Simulation summary

r2SCAN predicts that rhombohedral SrCa$_2$Ag$_9$ [R-3m, No. 166] has an ε$_2$ at 0.5 eV excluding the intraband (Drude) term of 122, an ε$_2$ at 0.75 eV excluding the intraband (Drude) term of 63, an ε$_2$ at 1 eV excluding the intraband (Drude) term of 30, an ε$_2$ at 1.25 eV excluding the intraband (Drude) term of 18, an ε$_2$ at 1.5 eV excluding the intraband (Drude) term of 9.7 and an ε$_2$ at 2 eV excluding the intraband (Drude) term of 4.5. r2SCAN gives tetragonal YNi$_4$In$_6$ [I-42m, No. 121] an average Bader volume of Y of 17.0 Å3, an average Bader volume of Ni of 15.1 Å3 and an average Bader volume of In of 22.0 Å3. r2SCAN predicts that orthorhombic BaPt$_2$Zn$_5$ [Immm, No. 71] has a formation energy from the elements of -0.49 eV/atom. r2SCAN predicts that tetragonal Zr$_3$Co$_2$Zn [P4/mmm, No. 123] has a density of states at the Fermi level of 0.43 per eV per atom. HSE06 predicts that trigonal CsLiReCl$_6$ [P312, No. 149] has a calculated direct gap E$_g$^dir of 3.15 eV. r2SCAN predicts that tetragonal Ca$_2$Mg$_2$As$_2$O [I4/mmm, No. 139] has a mean Bader charge on calcium atoms of 1.43 e, a mean Bader charge on magnesium atoms of 1.67 e, a mean Bader charge on arsenic atoms of -2.23 e and a mean Bader charge on oxygen atoms of -1.75 e. r2SCAN gives monoclinic ordered Zr$_{0.5}$Ti$_{0.5}$Si [P2$_1$/m, No. 11] a stiffness coefficient c$_{11}$ of 310 GPa, a stiffness coefficient c$_{12}$ of 77.9 GPa, a stiffness coefficient c$_{13}$ of 82.2 GPa, a stiffness coefficient c$_{22}$ of 265 GPa, a stiffness coefficient c$_{23}$ of 111 GPa and a stiffness coefficient c$_{33}$ of 233 GPa. r2SCAN predicts that MgTiRhIr [F-43m] has a reflectance trough wavelength of 390 nm and a reflectivity at the dip of 47 %. r2SCAN+U predicts that monoclinic Mg(VO)$_2$(PO$_4$)$_2$ [P2$_1$/c, No. 14] has a stiffness coefficient c$_{11}$ of 276 GPa, a stiffness coefficient c$_{12}$ of 73.6 GPa, a stiffness coefficient c$_{13}$ of 69.7 GPa, a stiffness coefficient c$_{22}$ of 177 GPa, a stiffness coefficient c$_{23}$ of 65.9 GPa and a stiffness coefficient c$_{33}$ of 123 GPa. r2SCAN gives Mg3Pt3Al2 [P63/mcm] a d$_{NN}$(Al–Al) of 2.63 Å and a shortest Mg–Pt distance of 2.65 Å. r2SCAN+U predicts that triclinic ZnVO$_3$ [P-1, No. 2] has an electric field gradient (EFG) V$_{zz}$ at zinc nuclei of -7.24 ×10²¹ V/m², an asymmetry parameter η of the Zn EFG tensor of 0.36, a magnitude of e²qQ/h at the Zn site of 21.3 MHz, a highest Zn NQR frequency of 6.25 MHz, an electric field gradient (EFG) V$_{zz}$ at vanadium nuclei of 4.51 ×10²¹ V/m² and an asymmetry parameter η of the V EFG tensor of 0.36. r2SCAN gives rhombohedral Mg$_4$MnTa$_3$N$_8$ [R-3m, No. 166] an unscreened Drude ħω_p of 3.54 eV, a minimum unscreened ħω_p over polarizations of 2.64 eV, a position of the lowest plasmon resonance of 21.70 eV, a solar absorptivity of the opaque material of 66 %, a daylight transmittance of a 10 nm film of 69 % and a width of the hyperbolic frequency range of 0.17 eV. r2SCAN gives 237Np Mössbauer spectroscopy of monoclinic Na$_3$U$_2$NpS$_6$ [C2/m, No. 12] a chemical isomer shift of neptunium with respect to NpAl$_2$ of 22 mm/s. r2SCAN gives orthorhombic CaLaZn$_4$ [Imm2, No. 44] a calculated energy gap of 0.00 eV. r2SCAN predicts that hexagonal TiVB$_4$ [P6/mmm, No. 191] has an electric field gradient (EFG) V$_{zz}$ at titanium nuclei of 2.60 ×10²¹ V/m², an asymmetry parameter η of the Ti EFG tensor of 0.00, a magnitude of e²qQ/h at the Ti site of 15.5 MHz, a highest Ti NQR frequency of 3.32 MHz, an electric field gradient (EFG) V$_{zz}$ at vanadium nuclei of 0.59 ×10²¹ V/m² and an asymmetry parameter η of the V EFG tensor of 0.00. r2SCAN predicts that tetragonal Ni$_{15}$Cu$_4$Ge [P4/mmm, No. 123] has a mean Bader charge on nickel atoms of -0.03 e, a mean Bader charge on copper atoms of 0.05 e and a mean Bader charge on germanium atoms of 0.21 e.